Calculated properties

Within PET-OMat-S (machine-learned potential), ordered CdS0.5Se0.5 (P-4m2) (under biaxial strain of -3% in the (001) plane) is found to have a min. optical phonon freq. at Γ (imag. as negative) of 45.04 cm⁻¹.
RhRuAl2 intermetallic (P4/mmm) was studied in PBE, where its min. optical phonon freq. at Γ (imag. as negative) equals 149.1 cm⁻¹.
Within MACE-MPA-0 (machine-learned potential), Pb2BiNbO6 (lead bismuth niobium oxide) (Amm2) is found to have a min. optical phonon freq. at Γ (imag. as negative) of 46.76 cm⁻¹.
Within PBE, B2 CoGa (uniaxially strained by -0.8% along [111]) is found to have a min. optical phonon freq. at Γ (imag. as negative) of 227.6 cm⁻¹.